PBEsol (partly with r2SCAN force constants) + T-matrix and Boltzmann transport run on 3C-SiC (F-43m), Hf on C's site, charge +2, Hf relaxed off the site, like an interstitial beside a vacancy, no free-carrier scattering, 1e20 defects/cm³ (remark: the same calculation in r2SCAN missed its lab check on dopants that give free carriers; the defect's scattering is probably a little low; may not be converged in the phonon mesh; from a small supercell, whose images affect the defect strongly) finished: lattice thermal conductivity at 300 K (free paths limited by boundaries to 20 nm) = 22.5 W/(m K), lattice thermal conductivity at 300 K (free paths limited by boundaries to 100 nm) = 38.3 W/(m K), lattice thermal conductivity at 300 K (free paths limited by boundaries to 1000 nm) = 52.1 W/(m K)